Computed values

pristine Ru(0001), reaction HBpin → B(pin)* + H* (HBpin = pinacolborane), 1.01 nm² periodic slab model by rev-vdW-DF2//r2SCAN+rVV10 (remark: r2SCAN+rVV10 missed its lab check on barriers; a higher saddle may lie on the way) -> transition-state energy (relative to the separated reactants) -1.52 eV, largest barrier from a minimum on the path itself 0.03 eV
pristine W(110), reaction MoF6 → MoF5* + F* at a full inhibitor layer of butanethiol (bound by BuSH → C4H9* + S* + ½ H2; 2.7 per nm²), less one molecule per cell,, 1.48 nm² periodic slab model by rev-vdW-DF2//r2SCAN+rVV10 (remark: not checked against measurements; from a constrained structure, not a true saddle) -> transition-state energy (relative to the separated reactants) -2.95 eV, shift of the transition-state energy by the inhibitor (inhibited less uninhibited surface, each at its best site) -0.34 eV